DFT results

rhombohedral ordered GeS₀.₂Se₀.₆Te₀.₂ (R3m, rhombohedral), Sn-on-Ge substitution (Sn_Ge) (next to 3 S), 1 in 20 by r2SCAN meta-GGA => a 3.966 Å, c-axis length 53.37 Å, average distance from the dopant site to its 3 nearest neighbors 2.739 Å, change in average atomic volume 1.012 %
γ-Ni₂SiO₄, Cr-on-Si substitution (Cr_Si), 1 in 4 by DFT (PBEsol) (remark: doubtful) => net spin magnetisation per cell 14 Bohr magnetons, largest single-site spin moment (m_max) 1.535 Bohr magnetons
tetragonal AuAlS₂ (P4₂/m, tetragonal) by DFT (PBEsol) => C13 8.25 GPa, C33 72.23 GPa, C44 6.28 GPa, polycrystalline Poisson's ratio ν (Hill average) 0.241, polycrystalline longitudinal sound velocity 2.187 km/s, polycrystalline transverse sound velocity 1.278 km/s
Ni5GaBi (P4/mmm), In substituting for Bi, 1 in 4 by r2SCAN meta-GGA => a 3.570 Å, c-axis length 7.321 Å, average distance from the dopant site to its 8 nearest neighbors 2.634 Å, change in average atomic volume -0.767 %